{"formula": "In at the Σ5 (210)[001] symmetric tilt grain boundary in fcc Rh", "case": "one solute atom per 0.81 nm²", "xc": "r2SCAN", "remark": "this method missed its lab check", "lowest segregation energy, referenced to a substitutional site in bulk Rh (negative values favour segregation) [eV]": -0.76}